Computed values

## breakdown of Mo(CO)₆ already adsorbed on molybdenum (111) into Mo(CO)₅* and CO*
optB88-vdW//rev-vdW-DF2 results
remark: this method puts whole depositions too far uphill
surface reaction energy ΔE, each adsorbate in its own cell: -0.95 eV

## cyclo[CCCHCHCHCHCHCH](ad) → CHCHCHCHCCCHCH(ad) on IrSi(011) (Si-terminated, axes b < a < c)
rev-vdW-DF2 results
remark: this method missed its lab check
E_a from the adsorbed reactant: 1.37 eV

## gallium zinc oxide (amorphous, 1 Ga per 5 Zn), Zn atom (bonded to 4 O; 2.80 Å from the defect) at an O vacancy holding two H (charge +2; as one H on metal and a hydroxyl; the missing O was bonded to 2 Ga and 1 Zn; nearest metals Ga at 1.4 Å, Zn at 1.9 Å, Ga at 2.3 Å, Zn at 3.6 Å and Zn at 3.6 Å)
r2SCAN results
remark: not checked against measurements; a learned potential made the glass; includes a lasting rearrangement of the glass; without the cell's charged background, about 0.2 eV higher per unit of positive charge; with the core hole its sign may differ
initial-state Zn 1s core-level binding energy shift relative to the Zn average in the defect-free film: -0.33 eV
initial-state ΔBE(Zn 1s) vs. the same atom without the defect: -0.36 eV

## gallium monophosphide, silicon–vacancy complex (SiGa–VP), charge-state-specific ground-state geometry
HSE06 results
remark: the pair may not be bound; not checked against measurements
change in defect formation energy at -1.5% volumetric strain under hydrostatic deformation, charge state +2, Fermi level at the VBM: 9 meV
change in defect formation energy at +1.5% volumetric strain under hydrostatic deformation, charge state +2, Fermi level at the VBM: -24 meV
formation energy shift for q = +2 at E_F = E_V under -2% in-plane biaxial strain on (001), energetically preferred orientation: 127 meV
formation energy shift for q = +2 at E_F = E_V under +2% in-plane biaxial strain on (001), energetically preferred orientation: 201 meV
strain-induced shift in formation energy for the lowest-energy defect orientation, uniaxial stress along [110], -1% strain, q = +2, E_F = E_VBM: 118 meV
strain-induced shift in formation energy for the lowest-energy defect orientation, uniaxial stress along [110], +1% strain, q = +2, E_F = E_VBM: 50 meV

## F⁻-mediated splitting of SiH(GeH₃)(SiH₃)-GeH₃ (SiGe model cluster) at its Si–Ge bond under aqueous conditions, microsolvated by 3 extra waters, 1 mol/L etchant, associative route
r2SCAN-D4/SMD//B3LYP-D4 results
remark: this method missed its lab check; ωB97M-V's barriers for Ge and SiGe are far above those from measured etch rates
Gibbs free energy barrier at 25 °C (largest rise from the reactants or any preceding minimum): 90.9 kJ/mol
base-10 logarithm of the per-bond Eyring rate in s⁻¹ at 25 °C and an etchant concentration of 1 mol L⁻¹: -3.1

## α-quartz silicon(IV) oxide, oxygen self-interstitial (Oᵢ), total spin moment of 0 μB in the 0 charge state and 1 μB in the -1 charge state
r2SCAN results
remark: a lower electronic state was found; from an extrapolated curve; such barriers missed their lab check, and real ones can be far lower
classical electron capture barrier at charge 0 from the configuration coordinate diagram: 0.22 eV
E_b (Marcus), electron capture, q = 0: 0.03 eV
Marcus activation energy for hole capture by the defect in charge state -1: 0.08 eV

## single Re atom on freestanding 1T-SnS₂ monolayer with two S vacancies at nearest sites on opposite faces
r2SCAN+rVV10 results
remark: this method missed its lab check; the top is a crossing of two electronic states
energy of the penetration transition state referenced to bulk Re: 3.58 eV
energy at the top of the pass-through path measured from the adatom state on the pristine monolayer: 0.33 eV

## adsorbed layer of Br atoms on Si-terminated NbSi₂(101̄2), in-plane cell area 1.53 nm²
RPBE//rev-vdW-DF2 results
remark: not checked against measurements; the surface itself rearranges; at best metastable in rev-vdW-DF2; may be far too high, as forms that rebuild the surface were set aside
integral formation energy per adsorbate at 11.1 nm⁻², referred to gaseous Br₂: -0.68 eV
integral formation energy per adsorbate at 11.7 nm⁻², referred to gaseous Br₂: -0.53 eV

## WO3 (P21/c), interstitial F
HSE06 results
shortest F–W bond length, q = +2: 2.02 Å
shortest F–W bond length, q = +1: 2.06 Å
shortest F–W bond length, q = -1: 1.93 Å

## electrode reaction [Sn(OH)₅(H₂O)]⁻ + 2 H⁺ + 2 e⁻ = [Sn(OH)₃]⁻ + 3 H₂O in water
DLPNO-CCSD(T)/CBS//B3LYP-D4 plus ωB97M-V/SMD solvation with no outer waters results
remark: the same calculation in ωB97M-V/SMD missed its lab check; the method's mean absolute error on like measurements is 0.29 V
standard redox potential (vs. SHE): 0.24 V

## γ-brass Rh₂Zn₁₁
RPBE//rev-vdW-DF2 results
remark: not checked against measurements
enthalpy of formation at 298 K (harmonic approximation): -0.239 eV per atom

## the reaction CH3CC* + O* → CH2CC* + OH* on Ni(111)
harmonic transition-state theory on RPBE//rev-vdW-DF2 results
log10 of the forward rate constant in s⁻¹ at 200 °C, per site at unit coverages: 0.2
log10 of the forward rate constant in s⁻¹ at 300 °C, per site at unit coverages: 2.3
log10 of the forward rate constant in s⁻¹ at 400 °C, per site at unit coverages: 3.9
300 °C reverse rate constant per site at unit coverages, log10(k/s⁻¹): 7.0

## perovskite-type SrHfO₃ in which barium replaces 4 of the strontium atoms in 8 formula units, one quasi-random cell, stress-free, space group Pmm2, pseudocubic axes a ≤ b ≤ c, single domain at 0 K and fixed strain
PBEsol results
remark: not checked against measurements
effective dielectric constant along the a axis over a ±1 MV/cm field range: 44.1
polarization change ΔP along a under an applied field of 1 MV/cm: 3.82 μC cm⁻²
a-axis stored energy density U at 1 MV/cm: 1.90 J/cm³

## vacuum-separated ZrO₂ (010) slab containing 2 cation planes and constructed from the antipolar orthorhombic structure (space group Pbca), indices defined for lattice constants 10.1, 5.3, 5.1 Å, nothing adsorbed
one-shot HSE06 on r2SCAN+rVV10 orbitals and geometries results
remark: not checked against measurements; the film left that phase as it relaxed, and what it became depends on the search; the k-mesh can miss a band edge
two-surface average ionization energy (IE): 8.95 eV
E_vac − E_CBM averaged over both faces: 3.60 eV
theoretical band gap E_g (counting any surface states): 5.3 eV

## clean alpha-phase Al₂O₃(0001) substrate after CH₄ adsorption, molecular adsorbate, areal density 0.73 nm⁻²
r2SCAN+rVV10 results
distortion energy of the surface on adsorption: 0.10 eV
adsorbate deformation energy: 0.03 eV
adsorbate-surface interaction energy E_int at the adsorbed geometry: -0.51 eV
nonlocal dispersion contribution to the adsorption energy: -0.12 eV
ΔZPE of adsorption: 0.04 eV
highest-frequency harmonic mode of the adsorbate: 3137 1/cm

## C-type scandium sesquioxide, vacancy–hydrogen complex (V_Sc–Hᵢ), charge-state-specific ground-state geometry
HSE06 results
remark: the pair may not be bound; its two charges lie on unlike sites or axes; not checked against measurements
(−2/−4) level relative to the valence band maximum: 5.20 eV
pressure coefficient of the (-2/-4) charge transition level with respect to the valence band edge: 35 meV/GPa
pressure coefficient of the (-2/-4) transition level relative to the conduction band, as depth below the CBM: -27 meV/GPa